compound & space group & method & result \\
\hline
vanadium chromium germanide VCr2Ge & No. 131 & r²SCAN & mean Bader basin volume V_Bader of V 10.8 Å^3; mean Bader basin volume V_Bader of Cr 11.7 Å^3; mean Bader basin volume V_Bader of Ge 16.8 Å^3 \\
MnUSe3 & Cmcm & r²SCAN & mean Bader basin volume V_Bader of Mn 12.2 Å^3; mean Bader basin volume V_Bader of U 20.3 Å^3; mean Bader basin volume V_Bader of Se 27.7 Å^3 \\
francium copper niobium sulfide Fr2CuNbS4 & No. 70 & r2SCAN+rVV10 & mean Bader basin volume V_Bader of Fr 42.5 Å^3; mean Bader basin volume V_Bader of Cu 13.8 Å^3; mean Bader basin volume V_Bader of Nb 14.1 Å^3; mean Bader basin volume V_Bader of S 33.7 Å^3 \\
cerium yttrium chloride CeYCl5 & No. 11 & r2SCAN+U & mean Bader basin volume V_Bader of Ce 21.5 Å^3; mean Bader basin volume V_Bader of Y 15.4 Å^3; mean Bader basin volume V_Bader of Cl 28.9 Å^3 \\